Calculated properties

| Compound | Space group | Functional | Hill shear modulus [GPa] | E_VRH [GPa] | Isotropic Poisson ratio (VRH) |
|---|---|---|---|---|---|
| Hf2SnS4Se2 | No. 8 | PET-MAD-S 1.6+D3(BJ) (machine-learned potential) | 20.60 | 50.82 | 0.234 |